Simulation summary

crystal; space group; case; method; remark; result
adsorbed Al(CH3)2Cl on IrAl(110) (mixed Al/Ir termination, F precoverage 9.8 nm⁻²); -; 1.02 nm² of surface per periodic cell; RPBE//rev-vdW-DF2; "the same calculation in rev-vdW-DF2 missed its lab check on clean surfaces; the surface itself rearranges; the layer rearranges into a higher form than its reference, and a lower one may exist; an adsorbed state may be short-lived; it may split as it lands; the layer has a lower arrangement that the search missed; the search may have missed a lower arrangement of the layer; may include a further rebuilding of the surface"; "adsorption energy (negative if bound) -1.01 eV; change in adsorption energy from the clean surface (positive if weaker) -0.14 eV"
amorphous In-Ga oxide (In:Ga = 1:5); -; In atom (bonded to 5 O at 2.04 to 2.28 Å), defect-free, quenched sample 3; LAK on r2SCAN geometries; "such values missed their lab check, which had only other elements; a learned potential made the glass; the sign means little, as η is near 1"; quadrupole coupling C_Q of ¹¹⁵In -268 MHz
reaction SiH4* + Cl* → SiH3* + HCl* on Si-terminated CoSi2(111) precovered with 9.9 Cl per nm²; -; 1.12 nm² of surface per periodic cell; harmonic transition-state theory on r2SCAN+rVV10//rev-vdW-DF2; "the same calculation in rev-vdW-DF2 missed its lab check on clean surfaces' barriers; the surface itself rearranges; the layer rearranges into a lower form than its reference; the layer has a lower arrangement that the search missed; the barrier may be too high, as the path starts above the reactants' lowest state; the layer rearranges into a higher form than its reference, and a lower one may exist; may include a further rebuilding of the surface"; "log10 of the forward rate constant in s⁻¹ (200 °C, per site at unit coverages) -24.4; log10 of the forward rate constant in s⁻¹ (300 °C, per site at unit coverages) -18.4; log10 of the forward rate constant in s⁻¹ (400 °C, per site at unit coverages) -14.1"
tetragonal NbAl3; I4/mmm; Bi diffusion via vacancies, substitutional on the Al site, paired with V_Al; RPBE on r2SCAN geometries; the same calculation in r2SCAN missed its lab check; activation energy of diffusion at a fixed vacancy concentration 0.24 eV
alpha-quartz SiO2; P3221; Zr on Si's site next to Zr on Si's site, charge -1, spin 1/2, about C1 symmetry, nucleus: Zr with 4 O at 1.97 to 1.99 Å, part of the defect and with the most spin; r2SCAN on HSE06 geometries; "hardly checked against measurements for such a metal; a lower, rearranged state exists; much of the isotropic part may be the PAW potential's error; the isotropic part is numerically unsure by about 3 MHz; the orbital term is left out, and may be large; the isotropic part lacks core polarization; in a test radical the isotropic part was over 25% off the all-electron value"; isotropic ⁹¹Zr hyperfine coupling a -190 MHz
a Si dangling bond (backed by three Si) near the interface of HfSiO4 on Si(001); -; 0.6 Å into the Si from interface 1, the upper (001) face of Si against HfSiO4, total charge 0, reaction: Si• + H2 → Si-H + H; LC-ωPBE; "one path at one site in one model; the same calculation in HSE06 missed its lab check"; reaction energy from separated reactants to separated products 0.98 eV
SiBr3CH3* → SiBr3* + CH3* step on the Si-terminated ZrSi2(021) slab (bulk axes ordered c < a < b); -; -; rev-vdW-DF2; not checked against measurements; reaction energy (each species adsorbed separately) -1.18 eV
trigonal W2C; P-31m; interstitial Cr; r²SCAN; -; "Bader charge of Cr 0.57 e; magnetic moment of Cr 0 μB; relaxation volume 11.1 Å³; shortest Cr-C distance 2.13 Å; shortest Cr-W distance 2.27 Å"